First-principles data

| Formula | Case | Functional | Remark | Lattice parameter a [Å] | Cell parameter c [Å] |
|---|---|---|---|---|---|
| wurtzite-structure GaN with 8.33% of its cation sites occupied by Gd | (0001) film, biaxial strain ε = -3%, one quasi-random cation arrangement in a Ga44Gd4N48 cell | r2SCAN | not checked against measurements | 3.145 | 5.333 |